r2SCAN run on CdHgC4N4S4 (I-4), uniaxial ε_[100] = +3%, ε_⊥ = 0 finished: mean distance to the nearest neighbour = 1.476 Å, shortest distance from N to its first shell of neighbours = 1.167 Å, longest distance from N to its first shell of neighbours = 1.167 Å
r2SCAN run on In3B2As5 (Imm2) (remark: doubtful: two programs disagree under PBEsol) finished: density = 5.677 g/cm³
PET-OMat-S (machine-learned potential) run on Sn2AuSb (C2/m) finished: volume = 26.5 Å³ per atom
PBEsol run on Pb4Cd2Se3Te3 (Cm) finished: energy of formation = -0.40 eV per atom
r2SCAN+SOC run on In2Co2LaB (P4/mmm) finished: net moment = 0.33 μB per atom
HISS run on FrK2TaO4 (I-42m) finished: bulk modulus = 32 GPa
r2SCAN run on CuCdSr4P2As2 (Pm) finished: lowest optical phonon at the zone centre (negative if imaginary) = 48.40 cm⁻¹
MACE-MPA-0 (machine-learned potential) run on BaCd2O3 (Immm) finished: volume = 16.3 Å³ per atom
r2SCAN run on RuYSi (P-6m2) finished: density of states within about 0.2 eV of the Fermi level = 0.712 states/eV per atom, mean Fermi velocity = 3.935 10⁵ m/s, Drude plasma energy (mean over directions) = 4.550 eV, Drude plasma energy (in the basal plane) = 4.851 eV, Drude plasma energy (along c) = 3.880 eV, resistivity times mean free path, ρλ (mean over directions) = 12.48 10⁻¹⁶ Ω m²
SOGGA run on Mn3VNb2 (P4/mmm) finished: energy of formation = -0.18 eV per atom
WC run on AuHgPd2Sc2 (Amm2) finished: energy of formation = -0.82 eV per atom
PET-OMat-S (machine-learned potential) run on PbSrCl4 (R-3m), 1/1 superlattice finished: volume = 29.2 Å³ per atom
AM05 run on W2HfC3 (P-3m1), keeping the HfNb2C3 lattice finished: density of states within about 0.2 eV of the Fermi level = 0.479 states/eV per atom
TPSS run on half-Heusler PtMgSb finished: density of states within about 0.4 eV of the Fermi level = 0.421 states/eV per atom
r2SCAN run on HfTi2O (Cmmm) finished: volume = 14.5 Å³ per atom
optB86b-vdW run on AlNi5As (P4/mmm) finished: energy of formation = -0.38 eV per atom